1. short-circuited Nb(110)/ZrO2(001)/Nb(110) capacitor with a polar Pca2_1 film, monodomain film of 8 cation layers, body-centered cubic niobium strained to match it, abrupt interfaces, cubic fluorite as the nonpolar reference: LDA on r2SCAN+rVV10 geometries (remark: not checked against measurements) electric field across the film thickness (negative when opposing the polarisation) -1.4 MV/cm
2. wurtzite Al0.67Sc0.33N(0001) capacitor with short-circuited Al(111) electrodes, 8 cation planes thick, ordered alloy with zigzag chains of the rarer cation, fcc Al strained to fit the film, abrupt single-domain model, with 1/3 H added for each outermost cation at its top interface, polarized toward the top interface: PBEsol on r2SCAN+rVV10 geometries (remark: not checked against measurements; an electrode reconstructed) electric field across the film thickness (negative when opposing the polarisation) 0.2 MV/cm
3. tetragonal PbTiO3(001) thin film (space group P4mm) with rhodium (001) top and bottom electrodes shorted together, 17 cation planes thick, ending in TiO2, fcc Rh strained to fit the film, abrupt single-domain model: RPBE on r2SCAN+rVV10 geometries (remark: not checked against measurements; carriers spilled into the film in r2SCAN+rVV10, so barriers and fields reflect a pinned band edge, not the interface) electric field across the film thickness (negative when opposing the polarisation) -2.7 MV/cm
4. (001)-oriented polar orthorhombic HfO2 (space group Pca2_1) between short-circuited nitrogen-terminated VN(111) electrodes, NaCl-type VN strained onto a film of 8 cation planes, sharp-interface monodomain model, polarization relative to the cubic CaF₂-type structure: PBEsol on r2SCAN+rVV10 geometries (remark: not checked against measurements; an electrode reconstructed) electric field across the film thickness (negative when opposing the polarisation) 8.5 MV/cm
5. wurtzite Al0.67Sc0.33N(0001) capacitor with short-circuited Au(111) electrodes, 8 cation layers, ordered zigzag chains of the minority cation, mismatch taken up by straining the fcc Au, abrupt interfaces, no domain walls: r2SCAN+rVV10 (remark: not checked against measurements; an electrode reconstructed) electric field across the film thickness (negative when opposing the polarisation) -4.2 MV/cm
6. a shorted capacitor of polar (Pca21) Hf0.5Zr0.5O2 (111) between Ru(0001) electrodes, 6 cation planes thick, ordered alloy, hcp Ru strained to fit the film, abrupt single-domain model, polarization counted from cubic fluorite, with W in place of all the outermost cations and 1 O added for each outermost cation at its top interface, polarized away from the top interface: PBEsol on r2SCAN+rVV10 geometries (remark: not checked against measurements; the film became distorted at an interface) electric field across the film thickness (negative when opposing the polarisation) 1.4 MV/cm
7. metal–ferroelectric–metal stack (P4mm BaTiO3 (001) film, RhAl (001) electrodes with Rh termination, short-circuited), 17 cation layers, TiO2-terminated, CsCl-type RhAl strained to match the film, abrupt interfaces, single domain: RPBE on r2SCAN+rVV10 geometries (remark: not checked against measurements; the electrode is strained by up to 5.7%; carriers spilled into the film in r2SCAN+rVV10, so barriers and fields reflect a pinned band edge, not the interface) electric field across the film thickness (negative when opposing the polarisation) -1.4 MV/cm
8. P4mm PbTiO3(001) ferroelectric capacitor with RuO2-terminated SrRuO3(001) top and bottom electrodes in short circuit, 21 cation planes with PbO outermost, SrRuO3 (Pm-3m perovskite) strained to the film's in-plane cell, sharp-interface monodomain model: PBEsol on r2SCAN+rVV10 geometries (remark: not checked against measurements; carriers spilled into the film in r2SCAN+rVV10, so barriers and fields reflect a pinned band edge, not the interface) electric field across the film thickness (negative when opposing the polarisation) -3.0 MV/cm
9. polar o-phase (Pca21) HfO2 (001) layer between two grounded Ni-terminated NiSi2 (001) contacts, ferroelectric: 8 cation layers, single domain, electrodes: fluorite-type NiSi2 strained to the ferroelectric, interfaces: abrupt, polarization reference: cubic fluorite: PBEsol on r2SCAN+rVV10 geometries (remark: not checked against measurements; the electrode is strained by up to 6.7%) electric field across the film thickness (negative when opposing the polarisation) 0.7 MV/cm
10. TaN/Al0.75Sc0.25N/TaN stack in short circuit ((0001)-oriented wurtzite film, N-terminated (111) electrodes), film thickness 8 cation planes, less abundant cation ordered in zigzag chains, rock-salt-structured TaN strained in-plane to match the film, atomically sharp interfaces, single-domain state: r2SCAN+rVV10 (remark: not checked against measurements; an electrode reconstructed) electric field across the film thickness (negative when opposing the polarisation) 2.7 MV/cm
11. (001)-oriented polar orthorhombic ZrO2 (space group Pca2_1) between short-circuited oxygen-terminated RuO2(100) electrodes, 8 cation planes thick, rutile RuO2 strained to fit the film, abrupt single-domain model, polarization counted from cubic fluorite, polarity named as it started: r2SCAN+rVV10 (remark: not checked against measurements; the film's middle turned into the tetragonal phase; an electrode reconstructed; sensitive to spin) electric field across the film thickness (negative when opposing the polarisation) 0.3 MV/cm
12. a shorted capacitor of tetragonal (P4mm) BaTiO3 (001) between SrO-ended SrRuO3(001) electrodes, 17 cation planes thick, ending in TiO2, at -3% biaxial strain, cubic perovskite SrRuO3 strained to fit the film, abrupt single-domain model: PBEsol on r2SCAN+rVV10 geometries (remark: not checked against measurements; sensitive to spin; carriers spilled into the film in r2SCAN+rVV10, so barriers and fields reflect a pinned band edge, not the interface) electric field across the film thickness (negative when opposing the polarisation) -3.8 MV/cm
13. (001)-oriented polar orthorhombic ZrO2 (space group Pca2_1) between short-circuited titanium-terminated TiN(111) electrodes, NaCl-type TiN strained onto a film of 8 cation planes, sharp-interface monodomain model, polarization relative to the cubic CaF₂-type structure: r2SCAN+rVV10 (remark: not checked against measurements; a band edge is near the Fermi level in r2SCAN+rVV10, so carriers may spill into the film) electric field across the film thickness (negative when opposing the polarisation) -3.5 MV/cm
14. wurtzite Al0.67Sc0.33N(0001) capacitor with short-circuited Pt(111) electrodes, 8 cation planes thick, ordered alloy with zigzag chains of the rarer cation, fcc Pt strained to fit the film, abrupt single-domain model, with 2/3 N added for each outermost cation at its top interface, polarized away from the top interface: r2SCAN+rVV10 (remark: not checked against measurements; an electrode reconstructed) electric field across the film thickness (negative when opposing the polarisation) -1.1 MV/cm
15. a shorted capacitor of polar (Pca21) Hf0.5Zr0.5O2 (001) between Mo(001) electrodes, 8 cation planes thick, ordered alloy, bcc Mo strained to fit the film, abrupt single-domain model, polarization counted from cubic fluorite: LDA on r2SCAN+rVV10 geometries (remark: not checked against measurements; the electrode is strained by up to 5.6%) electric field across the film thickness (negative when opposing the polarisation) 1.4 MV/cm
16. tetragonal PbTiO3(001) thin film (space group P4mm) with platinum (001) top and bottom electrodes shorted together, TiO2-terminated film of 17 cation planes under -3% biaxial strain, fcc Pt electrodes coherently strained to the film, sharp interfaces, monodomain: TASK on r2SCAN+rVV10 geometries (remark: not checked against measurements) electric field across the film thickness (negative when opposing the polarisation) 0.3 MV/cm
17. short-circuited W(110)/Hf0.5Zr0.5O2(001)/W(110) capacitor with a polar Pca2_1 film, 8 cation monolayers, ordered alloy, bcc W epitaxially strained to the film, abrupt interfaces, single domain, cubic fluorite reference for P, modified top interface (outermost cations all Al, 1/2 O vacancies per outermost cation), P directed from the top electrode into the film: TASK on r2SCAN+rVV10 geometries (remark: not checked against measurements) electric field across the film thickness (negative when opposing the polarisation) -2.7 MV/cm
18. wurtzite AlN(0001) capacitor with short-circuited Ta(110) electrodes, 8 cation layers, mismatch taken up by straining the bcc Ta, abrupt interfaces, no domain walls: RPBE on r2SCAN+rVV10 geometries (remark: not checked against measurements) electric field across the film thickness (negative when opposing the polarisation) 3.3 MV/cm
19. short-circuited capacitor of tetragonal P4mm BaTiO3(001) with O-terminated RuO2(110) electrodes, 11 cation planes thick, ending in BaO, rutile RuO2 strained to fit the film, single domain: PBEsol on r2SCAN+rVV10 geometries (remark: not checked against measurements; an interface reacted; sensitive to spin) electric field across the film thickness (negative when opposing the polarisation) -0.3 MV/cm
20. CoSi2/GaN/CoSi2 stack in short circuit ((0001)-oriented wurtzite film, Si-terminated (111) electrodes), 8 cation layers thick, fluorite-structure CoSi2 strained to match the film, single domain with abrupt interfaces: LDA on r2SCAN+rVV10 geometries (remark: not checked against measurements; an electrode reconstructed; a band edge is near the Fermi level in r2SCAN+rVV10, so carriers may spill into the film) electric field across the film thickness (negative when opposing the polarisation) 4.5 MV/cm
21. a shorted capacitor of polar (Pca21) Hf0.5Zr0.5O2 (001) between Ti-ended TiN(111) electrodes, 8 cation planes thick, ordered alloy, rock-salt TiN strained to fit the film, abrupt single-domain model, polarization counted from cubic fluorite, with 1/2 F added for each outermost cation at its top interface, polarized away from the top interface: LDA on r2SCAN+rVV10 geometries (remark: not checked against measurements) electric field across the film thickness (negative when opposing the polarisation) 0.0 MV/cm
22. wurtzite Al0.75Sc0.25N(0001) capacitor with short-circuited Ni(111) electrodes, 8 cation layers, ordered zigzag chains of the minority cation, mismatch taken up by straining the fcc Ni, abrupt interfaces, no domain walls: RPBE on r2SCAN+rVV10 geometries (remark: not checked against measurements) electric field across the film thickness (negative when opposing the polarisation) 1.7 MV/cm
23. wurtzite Al0.67Sc0.33N(0001) capacitor with short-circuited Nb(110) electrodes, bcc niobium constrained to the film's in-plane cell, ordered alloy 8 cationic layers thick with minority cations along zigzag chains, one domain, sharp interfaces: TASK on r2SCAN+rVV10 geometries (remark: not checked against measurements; the electrode is strained by up to 5.1%) electric field across the film thickness (negative when opposing the polarisation) 0.8 MV/cm
24. (001)-oriented polar orthorhombic HfO2 (space group Pca2_1) between short-circuited titanium-terminated TiN(111) electrodes, NaCl-type TiN strained onto a film of 8 cation planes, sharp-interface monodomain model, polarization relative to the cubic CaF₂-type structure: LDA on r2SCAN+rVV10 geometries (remark: not checked against measurements) electric field across the film thickness (negative when opposing the polarisation) 0.1 MV/cm
25. tetragonal BaTiO3(001) thin film (space group P4mm) with platinum (001) top and bottom electrodes shorted together, TiO2-terminated film of 17 cation planes under -2% biaxial strain, fcc Pt electrodes coherently strained to the film, sharp interfaces, monodomain: LDA on r2SCAN+rVV10 geometries (remark: not checked against measurements; sensitive to the k-mesh; carriers spilled into the film in r2SCAN+rVV10, so barriers and fields reflect a pinned band edge, not the interface) electric field across the film thickness (negative when opposing the polarisation) -1.9 MV/cm
26. short-circuited Pd(111)/Hf0.5Zr0.5O2(111)/Pd(111) capacitor with the film in the ferroelectric Pca2_1 phase, 6-cation-layer film, cation-ordered, fcc Pd electrodes strained to the film's lattice, monodomain, sharp interfaces, polarization referenced to the cubic fluorite phase: TASK on r2SCAN+rVV10 geometries (remark: not checked against measurements) electric field across the film thickness (negative when opposing the polarisation) -1.2 MV/cm
27. a shorted capacitor of wurtzite ZnO (0001) between Ru(0001) electrodes, 8 cation planes thick, hcp Ru strained to fit the film, abrupt single-domain model: RPBE on r2SCAN+rVV10 geometries (remark: not checked against measurements; carriers spilled into the film in r2SCAN+rVV10, so barriers and fields reflect a pinned band edge, not the interface) electric field across the film thickness (negative when opposing the polarisation) 5.3 MV/cm
28. a shorted capacitor of polar (Pca21) ZrO2 (001) between W(110) electrodes, 8 cation planes thick, bcc W strained to fit the film, abrupt single-domain model, polarization counted from cubic fluorite: RPBE on r2SCAN+rVV10 geometries (remark: not checked against measurements) electric field across the film thickness (negative when opposing the polarisation) 0.7 MV/cm
29. (100)-oriented tetragonal HfO2 film (P42/nmc) sandwiched between short-circuited silicon-terminated CoSi2(001) electrodes, 8 cation planes thick, clamped to the polar phase's lattice, pseudocubic indices, fourfold axis in the plane along the polar phase's long axis, fluorite-type CoSi2 strained to fit the film, abrupt single-domain model: TASK on r2SCAN+rVV10 geometries (remark: not checked against measurements; the electrode is strained by up to 5.6%; the film's middle turned polar) abs(E_z) in the film 0.0 MV/cm
30. Pca21 HfO2(001) capacitor with VO2-terminated SrVO3(001) electrodes under short-circuit boundary conditions, 8 cation planes thick, cubic perovskite SrVO3 strained to fit the film, abrupt single-domain model, polarization counted from cubic fluorite: PBEsol on r2SCAN+rVV10 geometries (remark: not checked against measurements; the electrode is strained by up to 7.2%; an electrode reconstructed; sensitive to spin) electric field across the film thickness (negative when opposing the polarisation) 3.3 MV/cm
31. tetragonal PbTiO3(001) thin film (space group P4mm) with vanadium (001) top and bottom electrodes shorted together, t_FE = 17 cation layers, TiO2-terminated, BCC V strained to the ferroelectric's lattice, sharp interfaces, single domain: LDA on r2SCAN+rVV10 geometries (remark: not checked against measurements; the electrode is strained by up to 7.9%; sensitive to the k-mesh; carriers spilled into the film in r2SCAN+rVV10, so barriers and fields reflect a pinned band edge, not the interface) electric field across the film thickness (negative when opposing the polarisation) -0.9 MV/cm
32. TiN/Al0.67Sc0.33N/TiN stack in short circuit ((0001)-oriented wurtzite film, Ti-terminated (111) electrodes), 8 cation planes thick, ordered alloy with zigzag chains of the rarer cation, at +1% biaxial strain, rock-salt TiN strained to fit the film, abrupt single-domain model: TASK on r2SCAN+rVV10 geometries (remark: not checked against measurements) electric field across the film thickness (negative when opposing the polarisation) 6.6 MV/cm